Computed values

Compound	Case	Method	Sc-L bond length in the reactant (L = leaving ligand, bound through N) [angstrom]	sum of Wiberg-Mayer bond orders to the leaving ligand	Relaxed bond force constant k$_{relaxed}$ for the bond that dissociates [N/m]	Q$_{Bader}$(L), L = leaving ligand, reactant geometry [e]	Vertical electronic dissociation energy (unrelaxed fragments) [kJ/mol]
the gas-phase reaction ScCp2(hmds) → ScCp2 + hmds	hmds: bis(trimethylsilyl)amido	PBE0-D3(BJ)	2.062	0.69	175	-0.69	463